DFT results

Q: What does MACE-MPA-0+D3(BJ) (machine-learned potential) give for Ga2S5 (#12)?
A: The arithmetic mean of the Voigt and Reuss shear moduli is 17.67 GPa, the Young's modulus (Voigt–Reuss–Hill average) is 44.36 GPa, the Γ-point frequency of the computational cell's topmost phonon branch is 419.1 1/cm and the polycrystalline Poisson's ratio ν (Hill average) is 0.255.

Q: What does r2SCAN give for In3Al2GaSb6 (P31m) (+1.5% biaxial strain in the (0001) plane)?
A: The softest optical mode frequency at q = 0 (negative if unstable) is 38.93 1/cm.